r2SCAN+U predicts that Rb7Mo3O13 (P-1) has an atomic volume of 21 A^3/atom.

r2SCAN+rVV10 predicts that Cu4SnSiTe6 (P1) has an atomic volume of 27 A^3/atom.

r2SCAN+rVV10 gives InAlAs2 (Pna21) an atomic volume of 25 A^3/atom.

r2SCAN gives PtCu (Fd-3m) an atomic volume of 14 A^3/atom.